First-principles data

* amorphous InGaZnO_x (In/Ga/Zn molar ratio 1/3/2), Ga atom (bonded to 4 O at 1.86 to 1.90 Å), pristine, quenched model 3: HSE06 on r2SCAN geometries (remark: such values missed their lab check; a learned potential made the glass) ⁷¹Ga C_Q 28.9 MHz
* amorphous InGaZnO4 of low density (4.75 g/cm³), O atom (bonded to 1 In, 1 Ga and 1 Zn; to 2 In, 1 Ga and 1 Zn without the defect; 3.86 Å from the defect) at an O vacancy holding two H (charge +2; as one H on metal and a hydroxyl; the missing O was bonded to 2 In and 1 Zn; nearest metals In at 2.0 Å, Zn at 2.5 Å, Zn at 2.8 Å, Zn at 3.7 Å and Ga at 4.0 Å): LAK on r2SCAN geometries (remark: such values missed their lab check; a learned potential made the glass; includes a lasting rearrangement of the glass) ¹⁷O quadrupolar coupling constant C_Q 4.47 MHz
* H2S adsorbed on bare Ru(10-10), coverage 1.09 per nm², intact: vdW-DF2 (remark: the same calculation in r2SCAN+rVV10 missed its lab check; at best metastable, as a reacted form is lower in r2SCAN+rVV10) adsorption energy (negative if bound) -0.78 eV
* gas-phase ion-pair formation e⁻ + AlMe2(NH3) → AlMe(NH3)⁺ + CH3⁻ + e⁻: B2GP-PLYP-D3(BJ)//ωB97X-D3(BJ) (remark: not checked against measurements) 0 K thermochemical threshold energy 8.49 eV
* the gas-phase abstraction Pt(CH3)3Cp + H → Pt(CH2)(CH3)2Cp + H2: r2SCAN-D4//ωB97X-D3(BJ) (remark: the same calculation in ωB97M-V missed its lab check on activation energies) 298 K activation enthalpy for the doublet channel measured from the separated-reactant asymptote -2.2 kJ mol⁻¹
* splitting of CHCHC(O)CHCHCCH* into co-products CHCHC(O)CHCHC* and CH* on the (110) face of molybdenum: r2SCAN+rVV10//rev-vdW-DF2 (remark: the same calculation in rev-vdW-DF2 missed its lab check) activation energy from the adsorbed reactant 0.70 eV
* the gas-phase dissociative electron attachment e⁻ + SiH3(NHMe) → SiH3 + NHMe⁻: B2GP-PLYP-D3(BJ)//ωB97X-D3(BJ) (remark: not checked against measurements) 0 K thermochemical threshold energy 3.68 eV
* clean (0001) facet of Co, MoO2Cl2 adsorbed on a full inhibitor layer of (dimethylamino)trimethylsilane (bound by SiMe3(NMe2) → SiC5H14N* + ½ H2; 2.0 per nm²), slab cell with a surface area of 1.47 nm²: transition-state theory on optB88-vdW//r2SCAN+rVV10 (remark: not checked against measurements; with estimated vibrations) kB T² d ln k_des/dT for molecular desorption at 400 °C 2.37 eV, log10 of the molecular desorption rate constant in s⁻¹ at 250 °C -5.6, log10 of the molecular desorption rate constant in s⁻¹ at 400 °C -0.5, log10 of the molecular desorption rate constant in s⁻¹ at 550 °C 2.7
* gas-phase ion-pair formation e⁻ + PHMe2 → PHMe⁺ + CH3⁻ + e⁻: PBE0-D3(BJ)//ωB97X-D3(BJ) (remark: not checked against measurements) 0 K thermochemical threshold energy 11.86 eV
* gaseous C4HF4 (SMILES FC1(F)[C]=CC1(F)F): ωB97M-V//ωB97X-D3(BJ) (remark: not checked against measurements) adiabatic electron affinity (AEA) 2.75 eV
* gaseous Sn(NMe2)3, name: tris(dimethylamido)tin: ωB97M-V without VV10//ωB97X-D3(BJ) (remark: not checked against measurements) static electronic polarizability (αxx + αyy + αzz)/3 24.5 Å^3
* organosilicate glass (SiCOH) with 25% of its bridges as Si-CH2-Si (Si32C16O48H32 model), one triplet O2 molecule: rev-vdW-DF2 on r2SCAN+rVV10 geometries (remark: not checked against measurements; the glass is a bond-switching model; the search can miss sites where the gas takes an electron or reacts) median over 5 cells of the minimum solution energy (relative to the free gas, negative if bound) -0.25 eV
* gallium(III) arsenide in F-43m, relaxed [111] tensile loading at a fixed hydrostatic pressure of 8 GPa, with the pressurized crystal as the stress and strain reference: r2SCAN ε_trans along [1-10] at ε_axial = +1% -0.2 %, ε_trans along [1-10] at ε_axial = +2.5% -0.6 %, ε_trans along [1-10] at ε_axial = +5% -1.1 %, ε_trans along [1-10] at ε_axial = +7.5% -1.5 %, ε_trans along [1-10] at ε_axial = +10% -1.9 %, ε_trans along [1-10] at ε_axial = +12.5% -2.2 %
* [Ta(H3SiO4)2(OH)3(H2O)](aq), octahedral, singlet, ligand bound by 2 O, protonated at O ×6; ligand, in any protonation state: silicate: ωB97M-V/SMD//B3LYP-D4 with 12 explicit outer waters total outer-water charge (IAO) 0.21 e
* gaseous HfCp2Me⁻, singlet, anion of: bis(cyclopentadienyl)(methyl)hafnium: B2GP-PLYP-D3(BJ)//ωB97X-D3(BJ) (remark: more diffuse functions might bind the anion more) ΔE_elec(triplet − singlet) 0.28 eV
* α-cristobalite SiO2(101) with 4.9 single Si-OH groups per nm², etch step (*NH)(*O)2SiF + HF(g) → (*O)2SiF2···*NH2 (HF adding across the Si-N back bond; NH in place of one of the site's O neighbours), A = 1.63 nm² per surface cell: transition-state theory on HSE06-D3(BJ)//r2SCAN+rVV10 (remark: r2SCAN+rVV10 missed its lab check on barriers) log10(rate/s⁻¹) per free site, from the gas at 1 Torr and 25 °C -8.3, log10(rate/s⁻¹) per free site, from the gas at 1 Torr and 250 °C -3.8, log10(rate/s⁻¹) per free site, from the gas at 1 Torr and 600 °C -1.3, lg(k/s⁻¹) at 25 °C, reactant already adsorbed -5.0, lg(k/s⁻¹) at 250 °C, reactant already adsorbed 2.4, lg(k/s⁻¹) at 600 °C, reactant already adsorbed 6.4
* amorphous oxide of In and Zn in the atomic ratio 1:1, Zn atom (bonded to 4 O; 3.97 Å from the defect) at an O vacancy holding two H (charge +2; as one H on metal and a hydroxyl; the missing O was bonded to 3 In and 1 Zn; nearest metals Zn at 1.9 Å, In at 2.2 Å, In at 2.2 Å, In at 2.7 Å and Zn at 3.3 Å): r2SCAN (remark: not checked against measurements; a learned potential made the glass; the structure isn't a minimum in HSE06; without the cell's charged background, about 0.2 eV higher per unit of positive charge; with the core hole its sign may differ) Zn 1s binding energy shift in the initial-state approximation, relative to the Zn mean in the pristine film -0.06 eV, initial-state Zn 1s core-level shift (CLS) from the same atom's binding energy in the pristine structure -0.12 eV
* reaction Rh(acac)(CO)2* + H* → Rh(CO)2* + Hacac* on Rh(111) precovered with 10.2 H per nm², 1.57 nm² cell, Hacac: acetylacetone (enol), acac: acetylacetonate: optB88-vdW//rev-vdW-DF2 (remark: the same calculation in rev-vdW-DF2 missed its lab check on clean surfaces' barriers; the barrier may be too low, as DFT didn't follow the whole path; DFT didn't follow the whole path) ΔE‡ from the separately adsorbed reactants 1.73 eV
* gaseous Ge(vinyl)2, name: divinylgermanium: ωB97M-V without VV10//ωB97X-D3(BJ) (remark: not checked against measurements) static electronic polarizability (αxx + αyy + αzz)/3 13.3 Å^3
* AlMo3 in Pm-3n, fluorine interstitial migration, at the top of the highest barrier on the 3D diffusion pathway, 3 Mo and 2 Al neighboring F: r2SCAN d_min(F-Mo) 2.07 Å, d_min(F-Al) 2.22 Å, distance between the F atom and the closest Mo site of the perfect lattice 1.75 Å, F hop length 1.35 Å
* V_Si near the interface of a pseudomorphic Si0.75Ge0.25 epilayer on Si(001), Δz = 0.7 Å into Si from interface 1, site with coordination 4 (all Si): HSE06 (remark: one site in one model) net magnetic moment (spin only) in charge state +2 0.00 Bohr magnetons, shortest distance between Si atoms on opposite sides of the vacancy, charge state +2 3.78 Å
* single W atom on free-standing ML 1H-MoS2 with a pair of nearest-neighbour vacant S columns, at the transition state for crossing the sheet: r2SCAN+rVV10 distance of the atom from the monolayer mid-plane 0.72 Å, Bader charge on the W atom 0.49 e, W magnetic moment (Hirshfeld) 0.00 Bohr magnetons, N↑ − N↓ 0 Bohr magnetons, d_min(W–Mo) 2.36 Å, d_min(W–S) 2.50 Å
* isolated neutral Hg–Bi atom pair, lowest-energy electronic solution found, vs. two non-interacting atoms: scalar-relativistic PBE0 (remark: not checked against measurements; lacks spin-orbit coupling, which matters here) potential energy of interaction with the atoms 2 Å apart 6.129 eV, potential energy of interaction with the atoms 2.2 Å apart 2.597 eV, potential energy of interaction with the atoms 2.4 Å apart 1.172 eV, potential energy of interaction with the atoms 2.6 Å apart 0.403 eV, potential energy of interaction with the atoms 2.8 Å apart 0.066 eV, potential energy of interaction with the atoms 3 Å apart -0.059 eV
* 4-formula-unit SrTiO3 perovskite supercell with 3 Ba substituted for Sr, lowest arrangement found, (111) film at -2% biaxial strain, space group Pm: LDA (remark: not checked against measurements; for one orientation of the dopants) strain-induced energy change ΔE from the zero-stress state 57.2 meV per formula unit, mean in-plane stress σ∥ (tension positive) -8.1 GPa
* HfSiO4 in I41/amd, F on O's site, charge 0, spin 1/2, about Cs symmetry, nucleus: Hf with 8 O at 2.11 to 2.26 Å, 4.82 Å from the atom with the most spin: r2SCAN on HSE06 geometries (remark: this charge is never the stable one) Voronoi spin population of the atom 0.013 electrons
* amorphous WO3 with 4.1 OH/nm² (model of the native oxide on W), tetrakis(dimethylamido)hafnium adsorbed on a full inhibitor layer of trimethoxy(propyl)silane (bound by Si(nPr)(OMe)3 + H* → SiC5H13O2* + CH4O; 2.0 per nm²), less one molecule per cell,, slab cell with a surface area of 1.46 nm²: r2SCAN+rVV10 (remark: not checked against measurements; one patch of a glass that a learned potential made) adsorption energy of the intact molecule, negative when bound -1.08 eV
* polar Pca2₁ phase of ZrO2 with 6.25 cat.% Ti, (111) film, 0% epitaxial strain, one Zr30Ti2O64 SQS supercell: PBEsol (remark: not checked against measurements) theoretical band gap (counting any defect levels) 3.03 eV
* gaseous V(SiH3)Cl3, name: trichloro(silyl)vanadium: r2SCAN-D4//ωB97X-D3(BJ) (remark: not checked against measurements) vertical ionization energy 8.49 eV, adiabatic ionisation potential (AIP) for forming the rearranged cation 7.73 eV, vertical electron affinity 2.66 eV, adiabatic electron affinity (AEA) 3.30 eV, VDE of the anion 3.63 eV
* gas-phase reaction Sn(NMe2)3(OH) → Sn(NMe2)2(OH) + NMe2: a collision-limit estimate on ωB97M-V//PBE0-D3(BJ) (remark: not checked against measurements) log10(k∞,max/s⁻¹) at 200 °C -6.2, log10(k∞,max/s⁻¹) at 300 °C -1.6, log10(k∞,max/s⁻¹) at 400 °C 1.6
* amorphous Al2O3 with 7.2 OH per 100 Å² of surface, reaction MoF6 → MoF5* + F* at a full inhibitor layer of ethanol (bound by EtOH + OH* → C2H5O* + H2O; 5.4 per nm²), 1.11 nm² surface unit cell, gas-phase pressure of 10 Pa: transition-state theory on rev-vdW-DF2//r2SCAN+rVV10 (remark: not checked against measurements; one patch of a glass that a learned potential made; the product can fall back, so it assumes a further step that takes 1 s; the slab has a lower form; with estimated vibrations) log10 of the net rate per site in s⁻¹ at 250 °C, ignoring competing reactions -16.0, log10 of the net rate per site in s⁻¹ at 400 °C, ignoring competing reactions -15.3, log10 of the net rate per site in s⁻¹ at 550 °C, ignoring competing reactions -14.8
* H interstitial in 2:1:2 (In:Ga:Zn) amorphous In-Ga-Zn oxide, model 5 (161 atoms/cell): r2SCAN + transition-state theory (remark: a learned potential made the glass; the activation energy is too high, to judge by measurements) Arrhenius Ea of defect diffusivity D, charge +1, 100–400 °C 1.42 eV, log10 of the pre-exponential factor of the diffusion coefficient in cm²/s, q = +1, from 100 to 400 °C -1.6
* calcium metal in Im-3m, r2SCAN-relaxed structure: HSE06 + Boltzmann transport with a constant mean free path (remark: not checked against measurements; the lattice has imaginary phonons at 295 K in one or more functionals) [ρ(B) − ρ(0)]/ρ(0) (orbital, B ⊥ J, mean of three axes, Bλ = 100 T nm) 2.8 %, [ρ(B) − ρ(0)]/ρ(0) (orbital, B ⊥ J, mean of three axes, Bλ = 1000 T nm) 47 %, longitudinal orbital magnetoresistance Δρ/ρ at Bℓ = 100 T nm, averaged over three axes 2.3 %, longitudinal orbital magnetoresistance Δρ/ρ at Bℓ = 1000 T nm, averaged over three axes 37 %